First-principles data

Formula & Symmetry & Method & Result \\
\hline
tetragonal MgPd$_6$Al & P4/mmm, tetragonal & DFT (r2SCAN) & average Bader volume per Mg atom 5.3 Å3; average Bader volume per Pd atom 17.7 Å3; average Bader volume per Al atom 7.2 Å3 \\
cubic Ni$_6$PdO$_8$ & Fm$\bar{3}$m, cubic & r²SCAN+U & elastic constant C$_{11}$ 319 GPa; elastic constant C$_{12}$ 110 GPa; elastic constant C$_{44}$ 81.4 GPa \\